formula	system	theory	remark	initial-state oxygen 1s core-electron binding energy minus its mean value in the film without defects [eV]	O 1s BE shift (initial state only, same atom, defective minus pristine) [eV]
amorphous InGaZnO4 of low density (4.75 g/cm³)	O atom (bonded to 3 In; 3.12 Å from the defect) at an O vacancy holding two H (charge +2; as one H on metal and a hydroxyl; the missing O was bonded to 2 In, 1 Ga and 1 Zn; nearest metals Zn at 2.0 Å, Ga at 2.1 Å, In at 2.6 Å, In at 2.7 Å and Ga at 3.3 Å)	DFT (r2SCAN)	not checked against measurements; a learned potential made the glass; without the cell's charged background, about 0.2 eV higher per unit of positive charge; with the core hole its sign may differ	0.15	0.23